DFT results

Sr₂OPo [P4/nmm]
functional: r2SCAN
E_f: -2.4 eV/atom

HfPb₂S₄ [Pbam]
functional: PET-OMAD-S (machine-learned potential)
lowest optical-branch frequency at the BZ center (negative for an imaginary mode): 29.93 cm-1

PtPd2Au [P4/mmm], +1% biaxial strain in the (001) plane
functional: r2SCAN
out-of-plane strain normal to (001): -1.556 %

Al₂Mo₅C₂N [R3̄m]
functional: OFR2
density of states within about 0.2 eV of the Fermi energy: 0.836 states/eV per atom

Pb4Se3Te [Pmmm]
functional: r2SCAN
average volume per atom: 31 A^3/atom

Zn₂Ag₂Sr₃P₄ [P3̄m1], under biaxial strain of +1.2% in the (101̄0) plane
functional: PET-OMat-S (machine-learned potential)
E(ε) − E(0): 2.353 meV/atom
average in-plane normal stress (+ tensile, − compressive): 1.340 GPa

La₄Eu₄Sb₃As [Amm2]
functional: PBEsol
E_f: -0.9 eV/atom

ZnCu₂Ca₂O₂S₂ [I4/mmm]
functional: r2SCAN
E_f: -1.7 eV/atom

SnCd₄SiO₈ [P2/m], pressurized to 6 GPa
functional: LAK
average volume per atom: 12 A^3/atom

V₂RbCsN₄ [F4̄3m], biaxially strained by -3.6% in the (001) plane, cell otherwise fixed
functional: HSE12
theoretical minimum direct band gap: 1.687 eV

La2Co2SiGeP2 [P21/m], spins ferromagnetic
functional: PBEsol
net spin moment: 0.0 μB/atom

Sn₂Ge₃Se₂Te₃ [Imm2], +1.5% [001] uniaxial strain
functional: r²SCANh
theoretical band gap: 0.4 eV

AuIn [Pnma], +1.2% uniaxial strain along [100]
functional: HSE06
density of states within about 0.2 eV of the Fermi energy: 0.246 states/eV per atom
E(ε) − E(0): 0.662 meV/atom
axial stress under uniaxial loading (tensile positive): 0.351 GPa

YCa₃ [Cmmm], pressurized to 2 GPa
functional: PBEsol
density of states within about 0.2 eV of the Fermi energy: 1.716 states/eV per atom
avg. Fermi velocity vF: 1.563 10⁵ m/s

Pt₆MnIn₅ [Immm]
functional: SevenNet-0 (machine-learned potential)
remark: doubtful: it relaxed to a cell whose proportions differ from the given one's by over 8%
lowest optical-branch frequency at the BZ center (negative for an imaginary mode): 31.29 cm-1

In₃PSb₂ [P4/mmm]
functional: r2SCAN
density of states within about 0.2 eV of the Fermi energy: 0.494 states/eV per atom